Calculated properties

PBEsol on HSE06 geometries run on α-aluminium oxide (R3̄c), Ta_{Al} defect, charge +1, spin 1/2, about C1 symmetry, nucleus: Ta with 6 O at 1.91 to 2.09 Å, part of the defect and with the most spin (remark: transition-metal guests' couplings missed their lab check; the orbital term is left out, and may be large; the isotropic part lacks core polarization) finished: ¹⁸¹Ta anisotropic hyperfine parameter b (A∥ = a + 2b) = -87.6 MHz
DD-PBE0 on HSE06 geometries run on rutile stannic oxide, Al_{Sn}-Ta_{Sn} associate, charge +1, spin 1/2, about Cs symmetry, nucleus: Ta with 6 O at 1.92 to 2.06 Å, part of the defect, 4.7 Å from the atom with the most spin (remark: transition-metal guests' couplings missed their lab check; the isotropic part lacks core polarization) finished: ¹⁸¹Ta anisotropic hyperfine parameter b (A∥ = a + 2b) = 0.08 MHz
r2SCAN on HSE06 geometries run on monoclinic hafnium dioxide, S_{O}-Ta_{Hf} associate, charge 0, spin 1/2, on the O site with 3 Hf at a mean 2.08 Å, about C1 symmetry, nucleus: Ta with 6 O at 2.08 to 2.21 Å and 1 S at 2.32 Å, part of the defect and with the most spin (remark: transition-metal guests' couplings missed their lab check; the orbital term is left out, and may be large; the isotropic part lacks core polarization; in a test radical the isotropic part was over 25% off the all-electron value) finished: ¹⁸¹Ta anisotropic hyperfine parameter b (A∥ = a + 2b) = -45.7 MHz